Calculated properties

With DFT-HSE06, we obtain for an O atom (bonded to 3 Zr at 2.04 to 2.10 Å; 6.1 Å into the amorphous ZrO2 from the interface) in a stack of amorphous ZrO2 on amorphous SiO2 (remark: one small model of the interface) an intrinsic-atomic-orbital (IAO) charge of O (ground state) of -0.78 e.
Calculations on an O atom (bonded to 3 Al at 1.77 to 1.85 Å; 2.4 Å from the defect's centre; 3.7 Å into the amorphous Al2O3 from the interface) at an O vacancy (charge 0; 3.1 Å into the amorphous Al2O3 from the interface) in a stack of a-ZrO₂ on a-Al₂O₃ with DFT-HSE06 (remark: one small model of the interface; includes a wider rearrangement of the stack) yield an intrinsic-atomic-orbital (IAO) charge of O (ground state) of -0.89 e.
Calculations on an O atom (bonded to 2 Si at 1.65 to 1.66 Å with an angle of 134°; 3.3 Å from the defect's centre; 1.3 Å into the amorphous SiO2 from the Si/SiO2 interface at the channel's upper face) at a Si dangling bond (backed by three Si) (charge +1; 1.0 Å into the Si from the Si/SiO2 interface at the channel's upper face) in a stack of La-doped HfO2/SiO2 on Si(001) with DFT-HSE06 (remark: one small model of the interface) yield an intrinsic-atomic-orbital (IAO) charge of O (ground state) of -0.88 e.
Calculations on an O atom (bonded to 3 Al at 1.84 to 2.14 Å and 1 In at 2.32 Å; 1.1 Å into the amorphous Al2O3 from the interface) in a stack of bixbyite-In₂O₃(001)/a-Al₂O₃ heterostructure with DFT-HSE06 (remark: one small model of the interface) yield an intrinsic-atomic-orbital (IAO) charge of O (ground state) of -0.85 e.
With DFT-HSE06, we obtain for an O atom (bonded to 3 Al at 1.73 to 1.88 Å; 3.7 Å from the defect's centre; 5.4 Å into the amorphous Al2O3 from the interface) at an O vacancy (charge 0; 4.4 Å into the amorphous Al2O3 from the interface) in a stack of a-Al₂O₃ on a-SiO₂ (remark: one small model of the interface; includes a wider rearrangement of the stack; atoms move off their sites) an intrinsic-atomic-orbital (IAO) charge of O (ground state) of -0.90 e.
With DFT-HSE06, we obtain for an O atom (bonded to 2 Zr at 2.05 to 2.18 Å and 1 Hf at 2.06 Å; 2.5 Å from the defect's centre; 2.9 Å into the orthorhombic Hf0.5Zr0.5O2 from the interface) at an O vacancy (charge -2; 1.8 Å into the orthorhombic Hf0.5Zr0.5O2 from the interface) in a stack of o-Hf₀.₅Zr₀.₅O₂(100) on a-SiO₂ (remark: one small model of the interface; the alloy is an ordered stand-in) an intrinsic-atomic-orbital (IAO) charge of O (ground state) of -0.76 e.
Calculations on an O atom (bonded to 4 Al at 1.76 to 2.21 Å; 3.1 Å into the amorphous Al2O3 from the interface) in a stack of Al₂O₃ on the In-terminated (001) face of InAs with DFT-HSE06 (remark: one small model of the interface) yield an intrinsic-atomic-orbital (IAO) charge of O (ground state) of -0.89 e.
With DFT-HSE06, we obtain for an O atom (bonded to 3 La at 2.30 to 2.35 Å; 6.3 Å into the amorphous La2O3 from the interface) in a stack of a-La₂O₃ on a-HfO₂ (remark: one small model of the interface) an intrinsic-atomic-orbital (IAO) charge of O (ground state) of -0.69 e.
With DFT-HSE06, we obtain for an O atom (bonded to 3 Hf at 2.03 to 2.19 Å; 4.9 Å from the defect's centre; 4.1 Å into the amorphous HfO2 from the interface) at an O vacancy (charge 0; 0.3 Å into the amorphous Al2O3 from the interface) in a stack of a-HfO₂ on a-Al₂O₃ (remark: one small model of the interface) an intrinsic-atomic-orbital (IAO) charge of O (ground state) of -0.76 e.
With DFT-HSE06, we obtain for an O atom (bonded to 2 Si at 1.70 to 1.78 Å and 1 Al at 1.98 Å; 0.7 Å into the amorphous Si3N4 from the interface) in a stack of amorphous Al2O3 on amorphous Si3N4 (remark: one small model of the interface) an intrinsic-atomic-orbital (IAO) charge of O (ground state) of -0.83 e.
With DFT-HSE06, we obtain for an O atom (bonded to 1 Si at 1.62 Å and 2 Hf at 2.06 to 2.32 Å; 3.3 Å from the defect's centre; at the interface) at an O vacancy (charge -2; 0.2 Å into the monoclinic HfO2 from the interface) in a stack of HfO₂ (monoclinic, (001) orientation) on SiO₂ (amorphous) (remark: one small model of the interface) an intrinsic-atomic-orbital (IAO) charge of O (ground state) of -0.87 e.
Calculations on an O atom (bonded to 2 Si at 1.62 to 1.66 Å with an angle of 135°; 0.2 Å into the amorphous SiO2 from the interface) in a stack of nitrided SiO₂ film on the Si(110) substrate with DFT-HSE06 (remark: one small model of the interface) yield an intrinsic-atomic-orbital (IAO) charge of O (ground state) of -0.91 e.
Calculations on an O atom (bonded to 2 Hf at 1.94 to 1.98 Å with an angle of 109°; 3.0 Å from the defect's centre; 1.2 Å into the amorphous HfO2 from the interface) at an O dangling bond (backed by one Hf) with F in place of the O (charge 0; 1.3 Å into the amorphous HfO2 from the interface) in a stack of a-HfO₂/1L-WSe₂ heterostructure with HSE06 on HSE06+D3(BJ) geometries (remark: one small model of the interface) yield an intrinsic-atomic-orbital (IAO) charge of O (ground state) of -0.74 e.
Calculations on an O atom (bonded to 2 Si at 1.62 to 1.63 Å with an angle of 147°; 3.2 Å from the defect's centre; 3.8 Å into the amorphous SiO2 from the interface at the Si face (0001) of 4H-SiC) at a Si dangling bond (backed by three O) (charge 0; spin moment 1 μB; 4.6 Å into the amorphous SiO2 from the interface at the Si face (0001) of 4H-SiC) in a stack of SiO2 on the polar faces of 4H-SiC with DFT-HSE06 (remark: one small model of the interface) yield an intrinsic-atomic-orbital (IAO) charge of O (ground state) of -0.92 e.
Calculations on an O atom (bonded to 2 Si at 1.61 Å with an angle of 157°; 3.5 Å from the defect's centre; 2.2 Å into the amorphous SiO2 from the interface) at a Si dangling bond (backed by three Si) with As in place of the Si (charge 0; 0.6 Å into the Si0.75Ge0.25 from the interface) in a stack of SiO2 on Si0.75Ge0.25(001) strained to Si with DFT-HSE06 (remark: one small model of the interface; the alloy is an ordered stand-in) yield an intrinsic-atomic-orbital (IAO) charge of O (ground state) of -0.92 e.
Calculations on an O atom (bonded to 3 Al at 1.78 to 1.81 Å; 5.2 Å into the amorphous Al2SiO5 from the interface at the N face (000-1) of GaN) in a stack of GaN(0001) with an overlayer of Al₂SiO₅ with DFT-HSE06 (remark: one small model of the interface) yield an intrinsic-atomic-orbital (IAO) charge of O (ground state) of -0.92 e.